Calculated properties

| compound | space group | method | energy spacing of the two uppermost valence bands [eV] |
|---|---|---|---|
| hexagonal gallium oxide | P6_3/mmc | r²SCAN | 0.27 |